Simulation summary

HSE06 on r2SCAN geometries predicts that a Zn atom (bonded to 4 O at 1.92 to 2.19 Å) in amorphous InGaZnO₄ generated with a cooling rate of 270 K/ps (defect-free, quenched sample 3) (remark: such values missed their lab check; a learned potential made the glass) has a ⁶⁷Zn NMR quadrupolar coupling parameter C_Q of 29.1 MHz.